Simulation summary

alpha-ferric oxide
functional: r²SCAN
bulk modulus: 211 GPa
measured: bulk modulus = 203 GPa (hematite, 298 K)

Li4Sr3Si2N6 (C2/m)
functional: r²SCAN
bulk modulus: 99 GPa